DFT results

| compound | symmetry | method | result |
|---|---|---|---|
| La6RuIr2Cl3 | C2/m | r²SCAN+rVV10 | avg. Bader charge (La) 1.41 e; avg. Bader charge (Ru) -1.84 e; avg. Bader charge (Ir) -1.98 e; avg. Bader charge (Cl) -0.88 e |
| NaCd2GaS4 | I-42m | DFT-r2SCAN | volume 24.2 Å³/atom |